Calculated properties

HSE06 gives the (001) surface plane of clinopyroxene NaFeGe₂O₆ (film 10.5 angstroms in thickness) (remark: not the ground state) a surface formation energy of 1.15 J/m2.

PET-OMAD-S (machine-learned potential) predicts that the (0001) surface plane of Ir₂Rh (space group P3̄m1, trigonal) (film 13.2 angstroms in thickness) has a surface formation energy of 2.59 J/m2.

MACE-MPA-0 (machine-learned potential) predicts that the (112̄0) surface plane of Cr₂SbTe₆ (space group P3̄1m, trigonal) (film 14.0 angstroms in thickness) (remark: not the ground state) has a surface formation energy of 0.39 J/m2.

HSE06 gives the (112̄0) surface plane of CdHg₂ZnS₄ (space group P3m1, trigonal) (film 8.1 angstroms in thickness) a surface formation energy of 0.23 J/m2.

revTPSS gives the (101̄0) surface plane of CaSb (space group P6₃/mmc, hexagonal) (film 16.4 angstroms in thickness) (remark: doubtful: it includes the strain energy of another functional's geometry) a surface formation energy of 0.45 J/m2.

MS-PBEl gives the (100) surface of Y3Pd2 (space group P4/mbm) (11.5 Å film) (remark: doubtful: it includes the strain energy of another functional's geometry) a surface formation energy of 1.18 J/m2.

HSE06 gives the (100) surface of Nb2Si (space group I4/mcm) (12.3 Å film) (remark: doubtful: it includes the strain energy of another functional's geometry) a surface formation energy of 3.22 J/m2.

rMS-RPBEl predicts that the (010) surface plane of Hg₃S₂Se (space group Cc, monoclinic) (film 19.0 angstroms in thickness) (remark: doubtful: it includes the strain energy of another functional's geometry) has a surface formation energy of 0.04 J/m2.

HSE06 gives the (101) surface plane of YGa₆ (space group P4/nbm, tetragonal) (film 11.6 angstroms in thickness) (remark: doubtful: it includes the strain energy of another functional's geometry) a surface formation energy of 0.99 J/m2.

HSE06 predicts that the (010) surface plane of Sr₂Ga₂Ge (space group C2/m, monoclinic) (film 8.4 angstroms in thickness) (remark: doubtful: it includes the strain energy of another functional's geometry) has a surface formation energy of 0.74 J/m2.

LDA gives the (100) surface of K2CdSnS4 (space group I-42m) (15.4 Å film) (remark: doubtful: it includes the strain energy of another functional's geometry) a surface formation energy of 0.30 J/m2.

MACE-MPA-0 (machine-learned potential) predicts that the (100) surface plane of BaCaSb (space group P4/nmm, tetragonal) (film 9.9 angstroms in thickness) has a surface formation energy of 0.37 J/m2.

SevenNet-0 (machine-learned potential) gives the (112̄0) surface plane of CaYS₂ (space group P6₃/mmc, hexagonal) (film 3.9 angstroms in thickness) a surface formation energy of 0.64 J/m2.

r2SCAN predicts that the (110) surface plane of ZrIrCuAl (space group F4̄3m, cubic) (film 4.4 angstroms in thickness) has a surface formation energy of 1.68 J/m2.

HSE06 gives the (100) surface plane of CrB-type WB (film 4.7 angstroms in thickness) (remark: doubtful: it includes the strain energy of another functional's geometry) a surface formation energy of 4.08 J/m2.

HSE06 predicts that the (110) surface of Ti2FePtSb2 (space group I-42d) (6.4 Å film) has a surface formation energy of 1.72 J/m2.